With ωB97X-D3(BJ), we obtain for the TS of the protolysis TiF4(g) + N2H4(g) → Ti(NH2NH)F3(g) + HF(g) (on the singlet surface) an imag. freq. (abs. value) of 150 cm-1 and a Σq_Hirshfeld (atoms of reactant 1) of -0.26 e.